{"formula": "(101) surface of α-cristobalite SiO2 with a single-silanol density of 4.9 nm⁻²", "case": "Y atom (in Cl3H2HfO2Y; bonded to 2 O, and to 4 O of the surface) of the adsorbed product of the step Y-O-H* + HfCl4 → Y-O-HfCl3* + HCl (earlier: YCp3 binds at O-H and loses Cp as CpH, then H2O replaces the grafted group's Cp with OH, releasing CpH (twice)), adsorption density 0.61 nm⁻²", "xc": "PBEsol ΔSCF on r²SCAN+rVV10 geometries", "remark": "its lab check passed, but had no case like this; one OH had gained or lost an atom beforehand, which the equation doesn't show; its calibration, in a metal, may not carry over; the product may have lower forms; less sure for a transition metal in a compound", "Y 3d5/2 XPS peak position on a binding-energy scale zeroed at the adsorbate-free surface's vacuum level and calibrated with one measured line [eV]": 163.30}
{"formula": "gaseous tris(methylcyclopentadienyl)yttrium (Y(MeCp)3)", "case": "Y atom (bonded to 15 C), isolated molecule", "xc": "r²SCAN ΔSCF on r²SCAN+rVV10 geometries", "remark": "its lab check passed, but lacked some of these elements; its calibration, in a metal, may not carry over; less sure for a transition metal in a compound", "EB(Y 3d5/2) (E_vac = 0, calibrated to one experimental line) [eV]": 162.35}
{"formula": "fluorinated bixbyite-type Y2O3(111) with 3.1 F atoms/nm² in bridge sites", "case": "surface Y atom (bonded to 4 O and 2 F; 1.0 Å below the surface's top heavy atom; one of 3 alike)", "xc": "PBEsol ΔSCF on r²SCAN+rVV10 geometries", "remark": "its lab check passed, but had no case like this; its calibration, in a metal, may not carry over; less sure for a transition metal in a compound", "EB(Y 3d5/2) (E_vac = 0, calibrated to one experimental line) [eV]": 161.55}